First-principles data

* MoCrC2 (P-3m1), neutral C_Cr defect (site 2 of 2), 32-atom cell: DFT-PBEsol density of states within about 0.4 eV of the Fermi level 0.472 states/eV per atom
* CaPdZn11 (P-1): DFT-r2SCAN density of states within about 0.4 eV of the Fermi level 0.311 states/eV per atom
* Sr7Pd2Ag2 (Imm2), neutral V_Ag defect (7-fold site), 33-atom cell: DFT-r2SCAN density of states within about 0.4 eV of the Fermi level 0.606 states/eV per atom
* fluorite-type PtSn2, Pb_Pt defect, 1 in 8: DFT-HSE06 (remark: doubtful) density of states within about 0.4 eV of the Fermi level 0.435 states/eV per atom
* Mg2Zr3Pd3 (P63/mcm): rSCAN density of states within about 0.4 eV of the Fermi level 0.757 states/eV per atom
* Ru3Pt4NiAl4 (Cm), Au_Pt defect (next to 3 Al and 5 Ru), 1 in 12: DFT (LDA) density of states within about 0.4 eV of the Fermi level 0.723 states/eV per atom
* Fe4Pt2Pd (I4mm): DFT-r2SCAN density of states within about 0.4 eV of the Fermi level 0.673 states/eV per atom, spin polarisation near the Fermi level -33.04 %, largest spin moment on one atom 3.050 μB
* trigonal barium disilicide (P-3m1), Na_Ba defect, 16.7% Na: AM05 density of states within about 0.4 eV of the Fermi level 0.296 states/eV per atom
* NbMoSSe3 (Pmm2): MGGAC density of states within about 0.4 eV of the Fermi level 0.432 states/eV per atom
* Ti3WSi8 (C222), neutral V_Si defect (next to 5 Si, 4 Ti and 1 W), 24-atom cell: optB86b-vdW density of states within about 0.4 eV of the Fermi level 0.389 states/eV per atom
* Nb3GaC2 (P63/mmc), Sc_Nb defect (3-fold site), 1 in 24: TM density of states within about 0.4 eV of the Fermi level 0.332 states/eV per atom
* scandium(III) telluride (Sc2Te3) (C2/m), neutral V_Te defect (site 2 of 2), 30-atom cell: DFT-PBEsol density of states within about 0.4 eV of the Fermi level 0.400 states/eV per atom
* MnFe4Ge3 (Im-3m): DFT-r2SCAN density of states within about 0.4 eV of the Fermi level 0.774 states/eV per atom, spin polarisation near the Fermi level -48.33 %, largest spin moment on one atom 3.062 μB
* DyAgCu4 (F-43m): PBEsol+SOC density of states within about 0.4 eV of the Fermi level 1.216 states/eV per atom, largest spin moment on one atom 4.610 μB, largest orbital moment on one atom, in size 2.759 μB
* MgPt7Sb2P2 (C2/m): DFT-r2SCAN density of states within about 0.4 eV of the Fermi level 0.369 states/eV per atom
* AgIn (P6/mmm), Au_Ag defect, 1 in 18: SG4 density of states within about 0.4 eV of the Fermi level 0.362 states/eV per atom